r2SCAN+rVV10 gives a surface O atom (bonded to 2 H and Zn; donating an H bond to Cl, donating an H bond to O; 0.7 Å above the adsorbate-free surface's top heavy atom) beside reacted SiHCl3 (split into Cl2HSi (on O) and Cl (on Zn)) on hydroxylated wz-ZnO(0001) (5.6 μ-OH nm⁻²) (coverage 0.92 per nm²) (remark: the slab has an unscreened polarization field; other products may be lower) a shortest bond length O-H of 0.98 Å, a longest bond length O-H of 1.00 Å, a bond length O-Zn of 2.07 Å, a hydrogen-bond length from H to its acceptor (donated to Cl) of 2.32 Å and a hydrogen-bond length from H to its acceptor (donated to O) of 1.69 Å.